Calculated properties

initially bare GaN(10-10), after replacing 3.0 N per nm² by 3 F each, removal of one surface atom as GaF3(g), in-plane supercell area: 0.99 nm2 by r2SCAN+rVV10 (remark: not checked against measurements; an upper bound) → removal energy (at the easiest site found, with any ligands taken from the surface) 3.97 eV
Br-adsorbed Ir(100) (θ = 0.9 Br/nm², initially adsorbate-free surface), removal of one surface atom as Ir(g), in-plane supercell area: 1.18 nm2 by rev-vdW-DF2//r2SCAN+rVV10 (remark: not checked against measurements; an upper bound) → removal energy (at the easiest site found, with any ligands taken from the surface) 8.03 eV
initially bare Au(111), after adsorbing 13.7 F per nm², removal of one surface atom as AuF(g), 0.87 nm² cell by RPBE//r2SCAN+rVV10 (remark: not checked against measurements; a rebuilt layer, which a real surface needn't reach; an upper bound) → removal energy (at the easiest site found, with any ligands taken from the surface) 1.67 eV
initially adsorbate-free CoSi2(111) with an outermost Si-Co-Si trilayer, bearing 8.2 adsorbed I atoms per nm², removal of one surface atom as CoI3(g), in-plane supercell area: 1.10 nm2 by RPBE//r2SCAN+rVV10 (remark: not checked against measurements; an upper bound) → removal energy (at the easiest site found, with any ligands taken from the surface) 1.63 eV
hydroxylated MgO(111) (13.1 bridging OH/nm²) after OH → F exchange at 6.6 sites per nm², removal of one surface atom as MgF2(g), in-plane supercell area: 0.92 nm2 by r2SCAN+rVV10 (remark: not checked against measurements; an upper bound) → removal energy (at the easiest site found, with any ligands taken from the surface) 7.28 eV
rearranged, initially bare monoclinic ZrO2(001) surface at an adsorbed HCl coverage of 2.8 nm⁻², removal of one surface atom as H2O(g), in-plane supercell area: 1.07 nm2 by rev-vdW-DF2//r2SCAN+rVV10 (remark: not checked against measurements; a rebuilt layer, which a real surface needn't reach; an upper bound) → removal energy (at the easiest site found, with any ligands taken from the surface) 1.81 eV
Si(110):H, one H on each top Si atom, after substituting I for 7.2 H per nm², removal of one surface atom as SiI4(g), in-plane supercell area: 1.25 nm2 by rev-vdW-DF2//r2SCAN+rVV10 (remark: not checked against measurements; a rebuilt layer, which a real surface needn't reach; an upper bound) → removal energy (at the easiest site found, with any ligands taken from the surface) 4.50 eV
initially adsorbate-free β-Ga2O3(010) surface in a rearranged configuration, at an adsorbed HCl loading of 10.2/nm², removal of one surface atom as GaCl3(g), in-plane supercell area: 1.37 nm2 by RPBE//r2SCAN+rVV10 (remark: not checked against measurements; a rebuilt layer, which a real surface needn't reach; an upper bound) → removal energy (at the easiest site found, with any ligands taken from the surface) -0.04 eV
initially bare Rh(100), after adsorbing 20.9 Cl per nm², removal of one surface atom as RhCl(g), 1.15 nm² cell by rev-vdW-DF2//r2SCAN+rVV10 (remark: not checked against measurements; a rebuilt layer, which a real surface needn't reach; an upper bound; r2SCAN+rVV10's magnetism here may be an artefact) → removal energy (at the easiest site found, with any ligands taken from the surface) 5.01 eV
(2×1) O/W(110) surface (1/2 ML O in 3-fold hollows) with an additional 7.1 adsorbed F per nm², removal of one surface atom as W(g), in-plane supercell area: 1.13 nm2 by rev-vdW-DF2//r2SCAN+rVV10 (remark: not checked against measurements; a rebuilt layer, which a real surface needn't reach; an upper bound) → removal energy (at the easiest site found, with any ligands taken from the surface) 8.26 eV
InP(110) slab, initially bare, with I surface coverage of 4.1 atoms per square nanometre, removal of one surface atom as InI3(g), in-plane supercell area: 1.47 nm2 by RPBE//r2SCAN+rVV10 (remark: not checked against measurements; a rebuilt layer, which a real surface needn't reach; an upper bound) → removal energy (at the easiest site found, with any ligands taken from the surface) 1.84 eV
ZrN(100) slab, initially bare, with S surface coverage of 2.4 atoms per square nanometre, removal of one surface atom as Zr(g), in-plane supercell area: 0.84 nm2 by rev-vdW-DF2//r2SCAN+rVV10 (remark: not checked against measurements; an upper bound) → removal energy (at the easiest site found, with any ligands taken from the surface) 9.44 eV
diamond(111), with one H on each top C atom, after adsorbing 9.1 O per nm², removal of one surface atom as CO2(g), in-plane supercell area: 0.88 nm2 by rev-vdW-DF2//r2SCAN+rVV10 (remark: not checked against measurements; an upper bound) → removal energy (at the easiest site found, with any ligands taken from the surface) 4.15 eV
initially bare amorphous InGaZnO4 surface at an adsorbed HCl coverage of 7.7 nm⁻², removal of one surface atom as H2O(g), in-plane supercell area: 1.16 nm2 by rev-vdW-DF2//r2SCAN+rVV10 (remark: not checked against measurements; a rebuilt layer, which a real surface needn't reach; an upper bound; one patch of a glass that a learned potential made) → removal energy (at the easiest site found, with any ligands taken from the surface) 1.28 eV
initially bare 4H-SiC(11-20), after adsorbing 7.5 Br per nm², removal of one surface atom as CBr4(g), 1.07 nm² cell by r2SCAN+rVV10 (remark: not checked against measurements; an upper bound) → removal energy (at the easiest site found, with any ligands taken from the surface) 8.51 eV
hydroxylated α-Al2O3(1-102), with 4.1 terminal OH and 4.1 bridging OH per nm², after adsorbing 3.3 HCl per nm², removal of one surface atom as AlCl3(g), in-plane supercell area: 1.22 nm2 by RPBE//r2SCAN+rVV10 (remark: not checked against measurements; an upper bound; the starting surface has a lower form) → removal energy (at the easiest site found, with any ligands taken from the surface) 3.75 eV
Si0.5Ge0.5(100)-(2×1), with one H on each dimer atom, after adsorbing 2.4 HCl per nm², removal of one surface atom as GeH2(g), 1.23 nm² cell by HSE06//r2SCAN+rVV10 (remark: not checked against measurements; a rebuilt layer, which a real surface needn't reach; an upper bound; one random arrangement of the alloy) → removal energy (at the easiest site found, with any ligands taken from the surface) 2.82 eV
H-adsorbed Ru(10-10) (θ = 2.2 H/nm², initially adsorbate-free surface), removal of one surface atom as Ru(g), in-plane supercell area: 0.92 nm2 by RPBE//r2SCAN+rVV10 (remark: not checked against measurements; an upper bound; its electronic state is in doubt; r2SCAN+rVV10's magnetism here may be an artefact) → removal energy (at the easiest site found, with any ligands taken from the surface) 6.99 eV
Ge(110):H, one H on each top Ge atom, after substituting Cl for 8.8 H per nm², removal of one surface atom as GeCl2(g), in-plane supercell area: 1.36 nm2 by HSE06//r2SCAN+rVV10 (remark: not checked against measurements; an upper bound) → removal energy (at the easiest site found, with any ligands taken from the surface) 1.46 eV
initially clean monoclinic WO3(001) with 5.5 O per nm² each replaced by 2 Br, removal of one surface atom as WO2Br2(g), in-plane supercell area: 1.08 nm2 by rev-vdW-DF2//r2SCAN+rVV10 (remark: not checked against measurements; a rebuilt layer, which a real surface needn't reach; an upper bound) → removal energy (at the easiest site found, with any ligands taken from the surface) 1.58 eV
HF-adsorbed rutile GeO2(110) (surface density 5.6 HF nm⁻², no preadsorbed species), removal of one surface atom as GeF4(g), in-plane supercell area: 1.07 nm2 by rev-vdW-DF2//r2SCAN+rVV10 (remark: not checked against measurements; an upper bound; sensitive to the slab's thickness) → removal energy (at the easiest site found, with any ligands taken from the surface) 4.32 eV
Cl-adsorbed Pd(111) (θ = 15.3 Cl/nm², initially adsorbate-free surface), removal of one surface atom as Pd(g), in-plane supercell area: 0.79 nm2 by r2SCAN+rVV10 (remark: not checked against measurements; a rebuilt layer, which a real surface needn't reach; an upper bound; its electronic state is in doubt; r2SCAN+rVV10's magnetism here may be an artefact) → removal energy (at the easiest site found, with any ligands taken from the surface) 4.49 eV
initially bare TaN(100) in its cubic phase, after F-for-N substitution of 5.2 N per nm² at 3 F per N, removal of one surface atom as NF3(g), in-plane supercell area: 0.77 nm2 by RPBE//r2SCAN+rVV10 (remark: not checked against measurements; a rebuilt layer, which a real surface needn't reach; an upper bound; its electronic state is in doubt; r2SCAN+rVV10's magnetism here may be an artefact; the slab may be too thin; the starting surface has a lower form) → removal energy (at the easiest site found, with any ligands taken from the surface) 14.65 eV
HBr-treated TiO2 anatase (001) (bare before treatment, 1.6 HBr/nm² adsorbed), removal of one surface atom as H2O(g), in-plane supercell area: 1.28 nm2 by rev-vdW-DF2//r2SCAN+rVV10 (remark: not checked against measurements; a rebuilt layer, which a real surface needn't reach; an upper bound; the starting surface has a lower form) → removal energy (at the easiest site found, with any ligands taken from the surface) 1.47 eV
HCl/Cu2O(111) (14.5 molecules nm⁻² adsorbed on the clean surface), removal of one surface atom as H2O(g), in-plane supercell area: 1.24 nm2 by rev-vdW-DF2//r2SCAN+rVV10 (remark: not checked against measurements; a rebuilt layer, which a real surface needn't reach; an upper bound) → removal energy (at the easiest site found, with any ligands taken from the surface) 0.80 eV
initially bare α-quartz SiO2(0001), closed by siloxane bridges, after replacing 7.0 O per nm² by 2 Cl each, removal of one surface atom as SiCl4(g), 1.44 nm² cell by rev-vdW-DF2//r2SCAN+rVV10 (remark: not checked against measurements; a rebuilt layer, which a real surface needn't reach; an upper bound) → removal energy (at the easiest site found, with any ligands taken from the surface) 0.23 eV
Br-adsorbed Ag(111) (θ = 4.6 Br/nm², initially adsorbate-free surface), removal of one surface atom as Ag(g), in-plane supercell area: 0.86 nm2 by r2SCAN+rVV10 (remark: not checked against measurements; an upper bound) → removal energy (at the easiest site found, with any ligands taken from the surface) 3.53 eV
AlN(10-10) with 4.3 × 10¹⁴ OH cm⁻² replaced by Br, starting from one OH per top Al and one H per top N, removal of one surface atom as AlBr3(g), in-plane supercell area: 0.93 nm2 by HSE06//r2SCAN+rVV10 (remark: not checked against measurements; an upper bound; the starting surface has a lower form) → removal energy (at the easiest site found, with any ligands taken from the surface) 5.86 eV
GaAs(110) slab, initially bare, with F surface coverage of 1.5 atoms per square nanometre, removal of one surface atom as GaF(g), in-plane supercell area: 1.35 nm2 by rev-vdW-DF2//r2SCAN+rVV10 (remark: not checked against measurements; a rebuilt layer, which a real surface needn't reach; an upper bound) → removal energy (at the easiest site found, with any ligands taken from the surface) 1.87 eV
N-adsorbed Al(100) (θ = 12.6 N/nm², initially adsorbate-free surface), removal of one surface atom as Al(g), in-plane supercell area: 1.27 nm2 by RPBE//r2SCAN+rVV10 (remark: not checked against measurements; a rebuilt layer, which a real surface needn't reach; an upper bound) → removal energy (at the easiest site found, with any ligands taken from the surface) 3.04 eV
TiO2-terminated (001) face of tetragonal SrTiO3, bare to begin with, after each of 2.5 O per nm² is replaced by 2 F, removal of one surface atom as TiF4(g), in-plane supercell area: 1.21 nm2 by rev-vdW-DF2//r2SCAN+rVV10 (remark: not checked against measurements; an upper bound) → removal energy (at the easiest site found, with any ligands taken from the surface) 5.06 eV
rearranged form of bare C54-TiSi2(001), after adsorbing 23.0 O per nm², removal of one surface atom as SiO(g), 1.57 nm² cell by RPBE//r2SCAN+rVV10 (remark: not checked against measurements; a rebuilt layer, which a real surface needn't reach; an upper bound) → removal energy (at the easiest site found, with any ligands taken from the surface) 4.15 eV